Q: What does r²SCAN give for the point defect Sb_Bi in orthorhombic CrBiO3 (substitution level 1/8) (remark: not the ground state; doubtful: the cell isn't fully relaxed)?
A: The total spin moment per cell is 24 μ_B and the largest atomic spin magnetic moment is 2.562 μ_B.

Q: What does r²SCAN give for TiMn7In in Imm2 (remark: doubtful: it includes the strain energy of another functional's geometry)?
A: The energy of mixing ΔE_mix (reference states: Ti8In and Mn8In, both in space group I4/mmm) is -259.7 meV/atom.

Task: estimate the r²SCAN result for the point defect As_Se in a sheet of BeSe (beryllium selenide) (x_As = 3.12%) (remark: doubtful).
Answer: work function φ 5.77 eV

Task: estimate the r²SCAN result for S substituting for Te in GaSiTe4 in I-4 (1 in 20).
Answer: N(E) within ~0.4 eV of EF 0.493 states/eV per atom

Q: What does GGA-PBEsol give for the (11-20) surface of CoPtNi3 in R3m (5.1 Å film)?
A: The mean nearest-neighbour (NN) spacing is 2.372 Å, the vertical distance between the film's topmost and bottommost nuclei is 4.100 Å and the smallest interatomic separation is 2.299 Å.

Task: estimate the SevenNet-0 (machine-learned potential) result for orthorhombic intermetallic WPd4Au in Pmmm, orthorhombic.
Answer: Voigt–Reuss–Hill shear modulus 49.20 GPa, isotropic Young's modulus in the Voigt–Reuss–Hill (VRH) scheme 135.5 GPa, Hill-averaged Poisson ratio 0.377, longitudinal acoustic velocity (polycrystalline average) 4.200 km s⁻¹, polycrystalline transverse sound velocity 1.866 km s⁻¹ and Debye temperature ΘD from the average sound velocity 249.9 K

Q: What does LDA give for the point defect Pd_Si in A15 Mo3Si (x_Pd = 25%)?
A: The N(E) within ~0.4 eV of EF is 0.527 states/eV per atom.

Task: estimate the SCAN result for L12 Co3Ta in Pm-3m, cubic.
Answer: N(E) within ~0.4 eV of EF 0.745 states/eV per atom

Task: estimate the GGA-PBEsol result for the tetragonal intermetallic Sc3Ru2Ni(110) surface in P4/mmm, tetragonal (9.0 Å thick).
Answer: N(E) within ~0.2 eV of EF 0.785 states/eV per atom

Q: What does LDA give for tetragonal intermetallic AgAu3In8 in P422, tetragonal?
A: The formation enthalpy is -0.16 eV/atom.

Task: estimate the LDA result for the point defect Bi_P^0 in trigonal CaMg2PBi in P3m1, trigonal (45-site supercell, all Δμ = 0 relative to the elemental phases) (remark: doubtful: it includes the strain energy of another functional's geometry).
Answer: E_f 0.46 eV

Q: What does rev-vdW-DF2 give for the point defect Ge_Te^0 in cubic PdGeTe in P213, cubic (24-site supercell, all Δμ = 0 relative to the elemental phases) (remark: doubtful: it includes the strain energy of another functional's geometry)?
A: The E_f is 0.55 eV.

Task: estimate the GGA-PBEsol result for the tetragonal intermetallic CoCuSn4(101) surface in P4/mmm, tetragonal (7.2 Å thick).
Answer: surface energy σ 0.68 J/m2

Task: estimate the HSE06+D3 result for a sheet of NiO2 in P63mc (2 layers).
Answer: energy of cleavage 0.29 J/m2

Task: estimate the BEEF-vdW result for MnP-type WP in Pnma.
Answer: computed electronic band gap 0.00 eV
In experiments on it, the band gap is 0 eV (B31, a metal, no gap).

Task: estimate the GGA-PBEsol result for orthorhombic ordered Ba0.5Sr0.5CaZnN2 in Amm2, orthorhombic.
Answer: atomic volume 18.2 Å3/atom